Simulation summary

Q: What does r2SCAN give for an O atom (bonded to 1 In and 2 Ga at 1.84 to 2.18 Å) in a-InGaZnO4 at a low density of 5.53 g/cm³ (defect-free, quenched sample 2) (remark: such values missed their lab check; a learned potential made the glass)?
A: The quadrupole coupling C_Q of ¹⁷O is 4.79 MHz and the field-gradient asymmetry η is 0.25.

Q: What does r2SCAN give for an O atom (bonded to 1 In and 3 Zn; 2.77 Å from the defect) at an O vacancy (charge +2; the missing O was bonded to 4 In; nearest metals In at 2.1 Å, In at 2.3 Å, In at 2.6 Å, In at 2.7 Å and Zn at 3.0 Å) in amorphous In-Zn-O with In:Zn = 1:1 (remark: such values missed their lab check; a learned potential made the glass; includes a lasting rearrangement of the glass)?
A: The quadrupole coupling C_Q of ¹⁷O is -4.18 MHz and the field-gradient asymmetry η is 0.89.

Q: What does r2SCAN give for an O atom (bonded to 2 Ga and 1 Zn at 1.89 to 2.03 Å) in a-InGaZnO (In:Ga:Zn = 1:1:2) (defect-free, quenched sample 5) (remark: such values missed their lab check; a learned potential made the glass)?
A: The quadrupole coupling C_Q of ¹⁷O is 4.85 MHz and the field-gradient asymmetry η is 0.83.

Task: estimate the r2SCAN result for an O atom (bonded to 3 In; 3.08 Å from the defect) at an O vacancy holding one H (charge +1; as H on metal; the missing O was bonded to 3 In; nearest metals In at 2.0 Å, In at 2.2 Å, In at 2.5 Å, In at 3.2 Å and In at 3.7 Å) in In2O3 in the amorphous state (remark: such values missed their lab check; a learned potential made the glass).
Answer: quadrupole coupling C_Q of ¹⁷O 5.33 MHz and field-gradient asymmetry η 0.61